Compound  Space group  Case  Theory  Remark  Result
zircon (ZrSiO4)  -  B hopping between interstitial positions, path: the lowest for long-range travel, charge -1  r2SCAN meta-GGA  a rival form or path lies close; not checked against measurements  migration energy Em at ΔV/V0 = -1.5% (hydrostatic) 1.132 eV; migration energy Em at ΔV/V0 = +1.5% (hydrostatic) 1.289 eV; hopping barrier for (001) biaxial strain of -2% 1.053 eV; hopping barrier for (001) biaxial strain of +2% 1.314 eV; diffusion barrier for the most favourable orientation under uniaxial [100] loading, strain -1% 1.253 eV; diffusion barrier for the most favourable orientation under uniaxial [100] loading, strain +1% 1.313 eV
fluorite CaF2  -  Cl hopping between interstitial positions, path: the lowest for long-range travel, charge +1  r2SCAN meta-GGA  not checked against measurements  migration energy Em at ΔV/V0 = -1.5% (hydrostatic) 0.963 eV; migration energy Em at ΔV/V0 = +1.5% (hydrostatic) 1.026 eV; activation energy for migration in the most favorable orientation, (001) biaxial strain of -2% 0.977 eV; diffusion barrier for the most favourable orientation under uniaxial [110] loading, strain -1% 1.043 eV; diffusion barrier for the most favourable orientation under uniaxial [110] loading, strain +1% 1.043 eV
cubic Sc2O3  -  migration of the Y_Sc–V_Sc pair, path: the lowest for long-range travel along one line, charge -3  r2SCAN meta-GGA  a rival form or path lies close; not checked against measurements  migration energy Em at ΔV/V0 = -1.5% (hydrostatic) 2.713 eV; migration energy Em at ΔV/V0 = +1.5% (hydrostatic) 2.695 eV; activation energy for migration in the most favorable orientation, (001) biaxial strain of -2% 2.529 eV; activation energy for migration in the most favorable orientation, (001) biaxial strain of +2% 2.445 eV; diffusion barrier for the most favourable orientation under uniaxial [110] loading, strain -1% 2.693 eV; diffusion barrier for the most favourable orientation under uniaxial [110] loading, strain +1% 2.614 eV
wurtzite BeO  P63mc, hexagonal  B hopping between interstitial positions, path: the lowest for long-range travel, charge +3  r2SCAN meta-GGA  depends on the cell's size; not checked against measurements  migration energy Em at ΔV/V0 = -1.5% (hydrostatic) 1.967 eV; migration energy Em at ΔV/V0 = +1.5% (hydrostatic) 1.659 eV; hopping barrier for (001) biaxial strain of -2% 2.119 eV; hopping barrier for (001) biaxial strain of +2% 1.480 eV; diffusion barrier for the most favourable orientation under uniaxial [100] loading, strain -1% 1.873 eV; diffusion barrier for the most favourable orientation under uniaxial [100] loading, strain +1% 1.729 eV
rutile GeO2  P42/mnm, tetragonal  Br hopping between interstitial positions, path: the lowest for long-range travel, charge -1  r2SCAN meta-GGA  a rival form or path lies close; not checked against measurements  migration energy Em at ΔV/V0 = -1.5% (hydrostatic) 1.075 eV; migration energy Em at ΔV/V0 = +1.5% (hydrostatic) 1.055 eV; hopping barrier for (001) biaxial strain of +2% 0.659 eV; diffusion barrier for the most favourable orientation under uniaxial [100] loading, strain -1% 1.149 eV; diffusion barrier for the most favourable orientation under uniaxial [100] loading, strain +1% 1.078 eV
hafnon (HfSiO4)  -  Zr hopping between interstitial positions, path: the lowest for long-range travel along one line, charge +4  r2SCAN meta-GGA  a rival form or path lies close; not checked against measurements  migration energy Em at ΔV/V0 = -1.5% (hydrostatic) 1.269 eV; migration energy Em at ΔV/V0 = +1.5% (hydrostatic) 1.193 eV; hopping barrier for (001) biaxial strain of -2% 1.820 eV; hopping barrier for (001) biaxial strain of +2% 0.502 eV; diffusion barrier for the most favourable orientation under uniaxial [100] loading, strain -1% 1.420 eV; diffusion barrier for the most favourable orientation under uniaxial [100] loading, strain +1% 1.106 eV
CuAu-I ordered GaInAs2  -  Pt hopping between interstitial positions, an ordered alloy, path: the lowest for long-range travel, charge 0  r2SCAN meta-GGA  a rival form or path lies close; not checked against measurements  migration energy Em at ΔV/V0 = -1.5% (hydrostatic) 0.673 eV; migration energy Em at ΔV/V0 = +1.5% (hydrostatic) 0.683 eV; activation energy for migration in the most favorable orientation, uniaxially stressed to +1% strain along [100] in tetragonal-cell indexing 0.647 eV
rock salt ZrN  Fm-3m, cubic  migration of the Pt_Zr–V_Zr pair, path: the lowest for long-range travel  GGA-PBEsol  a rival form or path lies close; not checked against measurements  migration energy Em at ΔV/V0 = -1.5% (hydrostatic) 3.326 eV; migration energy Em at ΔV/V0 = +1.5% (hydrostatic) 3.147 eV; activation energy for migration in the most favorable orientation, (001) biaxial strain of -2% 3.313 eV; activation energy for migration in the most favorable orientation, (001) biaxial strain of +2% 2.893 eV; diffusion barrier for the most favourable orientation under uniaxial [100] loading, strain -1% 3.235 eV; diffusion barrier for the most favourable orientation under uniaxial [100] loading, strain +1% 3.165 eV
zinc blende ZnS  F-43m, cubic  Mg hopping between interstitial positions, path: the lowest for long-range travel, charge +2  r2SCAN meta-GGA  a rival form or path lies close; not checked against measurements  migration energy Em at ΔV/V0 = -1.5% (hydrostatic) 0.925 eV; migration energy Em at ΔV/V0 = +1.5% (hydrostatic) 0.886 eV; activation energy for migration in the most favorable orientation, (001) biaxial strain of -2% 0.912 eV; activation energy for migration in the most favorable orientation, (001) biaxial strain of +2% 0.864 eV; diffusion barrier for the most favourable orientation under uniaxial [110] loading, strain -1% 0.893 eV; diffusion barrier for the most favourable orientation under uniaxial [110] loading, strain +1% 0.880 eV
Pt  -  migration of the Au_Pt–V_Pt pair, path: the lowest for long-range travel  GGA-PBEsol  a rival form or path lies close; this method missed its lab check  migration energy Em at ΔV/V0 = -1.5% (hydrostatic) 1.425 eV; migration energy Em at ΔV/V0 = +1.5% (hydrostatic) 1.291 eV; activation energy for migration in the most favorable orientation, (111) biaxial strain of -2% 1.331 eV; activation energy for migration in the most favorable orientation, (111) biaxial strain of +2% 1.246 eV; diffusion barrier for the most favourable orientation under uniaxial [100] loading, strain -1% 1.305 eV; diffusion barrier for the most favourable orientation under uniaxial [100] loading, strain +1% 1.257 eV
GaP (gallium phosphide)  -  Cr hopping between interstitial positions, path: the lowest for long-range travel, charge +1  r2SCAN meta-GGA  not checked against measurements  migration energy Em at ΔV/V0 = -1.5% (hydrostatic) 0.784 eV; migration energy Em at ΔV/V0 = +1.5% (hydrostatic) 0.693 eV; activation energy for migration in the most favorable orientation, (001) biaxial strain of -2% 0.807 eV; activation energy for migration in the most favorable orientation, (001) biaxial strain of +2% 0.667 eV; diffusion barrier for the most favourable orientation under uniaxial [110] loading, strain -1% 0.740 eV; diffusion barrier for the most favourable orientation under uniaxial [110] loading, strain +1% 0.708 eV